monoclinic Cu$_{2}$Pt$_{8}$Hf in #12 by DFT-r2SCAN => density of states at the Fermi energy 0.73 per eV per atom
tetragonal Sn$_{2}$La$_{3}$ in #127 by DFT-r2SCAN => density of states at the Fermi energy 0.45 per eV per atom